rhombohedral WV4 (R-3m) was studied in PBEsol, where its lowest zone-center optical phonon frequency (negative if imaginary) equals 185.5 cm^-1, its ρph(300 K) in the ab plane equals 18.10 μΩ-cm, its c-axis electron-phonon resistivity at 300 K equals 19.79 μΩ-cm, its electron-phonon coupling constant λ equals 0.814 and its mean free path of electrons at 300 K equals 2.896 nm.
rhombohedral Al2In5As5P2 (R3m) was studied in HSE06, where its computed bandgap energy equals 1.05 eV.
Within r2SCAN, cubic In2MnV (F-43m) is found to have a formation energy from the elements of 0.41 eV per atom.
Within LDA, hexagonal Al2Ti3Zr3Si (P-62m) is found to have a computed bandgap energy of 0.00 eV.
Within PBEsol, beta-AlAgO2 (+4.5% axial strain along [001] at fixed cross-section) (remark: doubtful) is found to have a one-third of the trace of the high-frequency dielectric tensor of 4.579 and an isotropically averaged refractive index n(λ → ∞) of 2.140.
rhombohedral PbGeSi3 (R3m) was studied in PET-OMat-S (machine-learned potential), where its formation energy from the elements equals 0.26 eV per atom.
Within HSE06, tetragonal Bi2AgAsS2 (I-4m2) (at 1 GPa) is found to have a DOS within ~0.2 eV of EF of 0.184 states/eV per atom.
Within r2SCAN, tetragonal Pd8B3C (P422) is found to have a lowest zone-center optical phonon frequency (negative if imaginary) of -177.2 cm^-1.
triclinic ordered CaSi1.5Ge0.5O5 (P-1) was studied in MACE-MPA-0+D3(BJ) (machine-learned potential), where its transverse acoustic velocity vT in polycrystalline form equals 4.358 km s⁻¹ and its elastic Debye temperature θD equals 660.0 K.
orthorhombic AuPtBa2 (Amm2) (at 6 GPa) was studied in r2SCAN (remark: without LO-TO splitting), where its top zone-centre optical mode equals 126 cm^-1.
Within PBEsol, alpha-MgSO4 (at 7.5 GPa) is found to have an elastic Debye temperature θD of 672.4 K.
Within LDA (VWN), orthorhombic InZnNb4Hf4 (Cmmm) is found to have a DOS within ~0.4 eV of EF of 0.913 states/eV per atom.
Within optPBE-vdW, rhombohedral InPd3 (R-3m) is found to have a DOS within ~0.4 eV of EF of 0.818 states/eV per atom and a highest Γ-point phonon frequency of the simulation cell of 186.2 cm^-1.
Within HISS+SOC, trigonal CaRbSbI6 (P312) is found to have a lowest zone-center optical phonon frequency (negative if imaginary) of 17.37 cm^-1.
cubic PtHfSi (F-43m) was studied in MACE-MPA-0 (machine-learned potential) (remark: without LO-TO splitting), where its top zone-centre optical mode equals 274 cm^-1.
trigonal W3Ti2TaC3 (P3m1) was studied in MGGAC, where its DOS within ~0.2 eV of EF equals 0.367 states/eV per atom.